Calculated properties

crystal & system & functional & remark & d$_{min}$(Ga_ads-O_surf) [angstrom] & largest adsorption-induced change in Ga-C bond length [angstrom] \\
\hline
GaEt3 adsorbed on Ge(100)-(2×1), with one OH and one H on each dimer, and every OH on the same side of the row & coverage 0.78 per nm², intact & r2SCAN+rVV10 & at best metastable, as a reacted form is lower in r2SCAN+rVV10 & 2.10 & 0.031 \\
GaEt3 adsorbed on bare MgO(100) & coverage 0.71 per nm², intact & r2SCAN+rVV10 & - & 2.06 & 0.055 \\